{"formula": "CrMn2Fe", "sg": "P4/mmm, No. 123", "xc": "DFT (r2SCAN)", "heat of formation [eV/atom]": 0.05}
{"formula": "Au3ZnAl", "sg": "Cmcm, No. 63", "xc": "DFT (r2SCAN)", "imaginary part of the interband dielectric function at 3 eV": 8.1, "imaginary part of the interband dielectric function at 5 eV": 3.9}
{"formula": "Ba2CaYTe4", "sg": "P2/m, No. 10", "xc": "r²SCAN+rVV10", "density of states at the Fermi energy including spin-orbit interaction [per eV per atom]": 0.28}
{"formula": "La2NiIrB2N2", "sg": "P-4m2, No. 115", "xc": "DFT (r2SCAN)", "remark": "metallic, and in good metals electrons carry most of the heat", "ratio of bulk modulus to shear modulus": 2.12, "longitudinal acoustic velocity [km s⁻¹]": 5.73, "transverse wave speed c_T [km s⁻¹]": 3.08, "Debye velocity [km s⁻¹]": 3.44, "Debye temperature T_D [K]": 430, "lower limit of lattice thermal conductivity [W/(m·K)]": 1.2}
{"formula": "AgPd2F6", "sg": "C2/m, No. 12", "xc": "DFT (r2SCAN)", "principal component of the electric field gradient at the silver site [×10²¹ V/m²]": -4.69, "Ag-site field-gradient asymmetry parameter": 0.09}
{"formula": "TiMnPtGa", "sg": "F-43m", "xc": "DFT (r2SCAN)", "imaginary part of the interband dielectric function at 0.5 eV": 28, "imaginary part of the interband dielectric function at 0.75 eV": 24, "imaginary part of the interband dielectric function at 1 eV": 29, "imaginary part of the interband dielectric function at 1.25 eV": 24, "imaginary part of the interband dielectric function at 1.5 eV": 25, "imaginary part of the interband dielectric function at 2 eV": 26}
{"formula": "AgPtPS2", "sg": "Cmc2_1, No. 36", "xc": "DFT (r2SCAN)", "m_e* [m0]": 0.33}
{"formula": "PtCrTiO6", "sg": "P4_2nm, No. 102", "xc": "DFT (r2SCAN)", "absolute value of the spin moment μ_S at the Cr site (SOC included) [Bohr magnetons]": 1.82, "total spin moment (SOC included) [μB per formula unit]": 2.01}
{"formula": "C16H11ClO2", "sg": "P-1, No. 2", "xc": "r²SCAN+rVV10", "electron m* at 13° relative to [1−10] [m0]": 2.5, "electron m* at 19° relative to [110] [m0]": 4.0}
{"formula": "MnAlGeO5", "sg": "Pnnm, No. 58", "xc": "r²SCAN+U", "max. atomic-sphere spin moment m_s [Bohr magnetons]": 3.30, "energy by which the best altermagnetic configuration is favored over the best non-altermagnetic one [meV per magnetic atom]": -50}
{"formula": "Y3AuN", "sg": "Cmcm, No. 63", "xc": "DFT (r2SCAN)", "11 component of the elastic stiffness tensor in Voigt notation [GPa]": 167, "12 component of the elastic stiffness tensor in Voigt notation [GPa]": 62.8, "13 component of the elastic stiffness tensor in Voigt notation [GPa]": 65.4, "22 component of the elastic stiffness tensor in Voigt notation [GPa]": 146, "23 component of the elastic stiffness tensor in Voigt notation [GPa]": 64.8, "33 component of the elastic stiffness tensor in Voigt notation [GPa]": 142}
{"formula": "Ba2Pd6GaAl", "sg": "R-3m, No. 166", "xc": "DFT (r2SCAN)", "color coordinate L*": 78, "a* (CIELAB colour)": -3, "CIE 1976 b* coordinate": 0.00, "CIELAB chroma": 3}
{"formula": "RaTaF7", "sg": "P21/m", "xc": "DFT (r2SCAN)", "mean net atomic charge of Ra from Bader analysis [e]": 1.83, "mean net atomic charge of Ta from Bader analysis [e]": 3.29, "mean net atomic charge of F from Bader analysis [e]": -0.73}
{"formula": "TaRhP", "sg": "P-62m", "xc": "DFT (r2SCAN)", "volume per atom [Å³ per atom]": 14.2}
{"formula": "V4O7F5", "sg": "P1, No. 1", "xc": "r²SCAN+U", "calculated VBM–CBM gap [eV]": 1.33}
{"formula": "Li2CeLuF8", "sg": "I-4", "xc": "r²SCAN+U shifted to the HSE06 gap", "refractive index at 589 nm (E ⊥ c)": 1.48, "n_c(589 nm)": 1.50}
{"formula": "LiB6C", "sg": "Amm2, No. 38", "xc": "DFT (r2SCAN)", "11 component of the elastic stiffness tensor in Voigt notation [GPa]": 597, "12 component of the elastic stiffness tensor in Voigt notation [GPa]": 15.6, "13 component of the elastic stiffness tensor in Voigt notation [GPa]": 73.5, "22 component of the elastic stiffness tensor in Voigt notation [GPa]": 388, "23 component of the elastic stiffness tensor in Voigt notation [GPa]": 60.7, "33 component of the elastic stiffness tensor in Voigt notation [GPa]": 588}
{"formula": "Sr2SnSbAs", "sg": "P2_1/m, No. 11", "xc": "r²SCAN+rVV10 shifted to the HSE06 gap", "refractive index extrapolated to infinite wavelength": 3.19, "high-frequency dielectric constant": 10.1, "optical constant n at 589 nm": 4.20, "optical birefringence (λ → ∞)": 0.466, "Δn(589 nm)": 1.298, "direct absorption onset at α = 1 μm⁻¹ [eV]": 1.20}
{"formula": "Sc3PtAl3Sn2", "sg": "P-62m, No. 189", "xc": "DFT (r2SCAN)", "heat of formation [eV/atom]": -0.79}
{"formula": "hexagonal manganese telluride", "experimental value": "optical gap = 1.25 eV (hexagonal, 300 K, optical absorption and reflection)", "xc": "hybrid DFT (HSE06)", "calculated VBM–CBM gap [eV]": 1.32}
{"formula": "TlPmCdCl6", "sg": "P-31c, No. 163", "xc": "r²SCAN+rVV10", "heat of formation [eV/atom]": -1.92}
{"formula": "Ca5Ag2Sn5", "sg": "C2/m, No. 12", "xc": "DFT (r2SCAN)", "heat of formation [eV/atom]": -0.59}
{"formula": "SrMgAg2Al", "sg": "I-4m2, No. 119", "xc": "DFT (r2SCAN)", "minimum silver–aluminum bond distance d_min [angstrom]": 2.72, "minimum magnesium–silver bond distance d_min [angstrom]": 2.72, "minimum strontium–silver bond distance d_min [angstrom]": 3.43}
{"formula": "LaZnC", "sg": "C2/m, No. 12", "xc": "DFT (r2SCAN)", "worst-axis resistivity scaling figure of merit ρ_0 × λ [×10⁻¹⁶ Ω m²]": 32.2, "spin polarization of the current [%]": 0.0}